Simulation summary

| compound | system | functional | remark | result |
|---|---|---|---|---|
| isolated neutral Os–Ir diatomic system | most stable electronic state found, E = 0 for the dissociated atoms | scalar-relativistic MP2 | not checked against measurements; lacks spin-orbit coupling, which matters here; less sure, as one determinant describes the pair poorly; far from CCSD(T), as second order isn't enough | pair potential V(r) at r = 2 Å -4.719 eV |
| isolated neutral Ta–Pb diatomic system | most stable electronic state found, E = 0 for the dissociated atoms | scalar-relativistic ωB97M-V | not checked against measurements; lacks spin-orbit coupling, which matters here | pair potential V(r) at r = 2 Å 3.991 eV; pair potential V(r) at r = 2.2 Å 0.469 eV; pair potential V(r) at r = 2.4 Å -0.985 eV |